- ordered NbRh₂Zn₀.₅Hg₀.₅ (Cmmm): LDA (remark: doubtful: it includes the strain energy of another functional's geometry) E_mix (ref. NbRh₂Zn and NbRh₂Hg, both I4/mmm) 13.95 meV/atom
- TaNi2 (Fd-3m): r2SCAN mean density of states in a window of roughly ±0.2 eV centred on E_F 1.397 states/eV per atom
- Pb₃SnCGe₃ (P3m1): PET-OMAD-S (machine-learned potential) (remark: without LO-TO splitting) ω_max(Γ) 429 cm^-1
- PtPdLa₄Si₆ (C2): HSE06 calculated energy gap 0.00 eV
- ordered Cs₁.₅Rb₀.₅Te (P4̄m2), +0.75% biaxial strain in the (001) plane: LDA V/N 52.6 Å³ per atom
- RuTiTe (F4̄3m), on the lattice of ZrRuTe: GW (G₀W₀@PBEsol) calculated energy gap 0.52 eV
- Au₄Sc₃Zr (I4mm): revTPSS (remark: doubtful: it includes the strain energy of another functional's geometry) enthalpy of formation -0.56 eV per atom
- CuIn4Sb (C2/m): r2SCAN (remark: doubtful: it includes the strain energy of another functional's geometry) enthalpy of formation 0.07 eV per atom
- TaFeSe₃ (P2₁/m): LDA (remark: not the ground state; doubtful: it includes the strain energy of another functional's geometry) enthalpy of formation -0.49 eV per atom
- AlBN2 (R3m), at 1.5 GPa: PBEsol calculated energy gap 3.02 eV
- Al₂Ga₄BP₇ (R3m): PET-OMAD-S (machine-learned potential) B_0 86 GPa
- SrCaAsBr (R3m): r2SCAN enthalpy of formation -1.87 eV per atom
- SrAgLiGe2 (I-4m2): PBEsol B_0 56 GPa
- Al5PSb4 (R3m): PBEsol B_0 58 GPa
- ordered In₀.₂₅Ga₀.₇₅P₀.₅As₀.₅ (P3m1), at 2 GPa: optB88-vdW V/N 23.3 Å³ per atom
- Ba6In4AsP7 (P1): r2SCAN mean bond length at the As site for 2-fold coordination 2.714 Å